At the binary-encounter-Bethe (BEB) theory on G0W0 levels//ωB97X-D3(BJ) level, gaseous MoCp(OMe)2 (name: (cyclopentadienyl)dimethoxomolybdenum) (remark: not checked against measurements) shows a total EI cross section (50 eV) of 27.5 Å², a total EI cross section (70 eV) of 28.9 Å², a total EI cross section (100 eV) of 28.2 Å², a total EI cross section (200 eV) of 22.5 Å², a total EI cross section (500 eV) of 13.3 Å² and a total EI cross section (1000 eV) of 8.06 Å².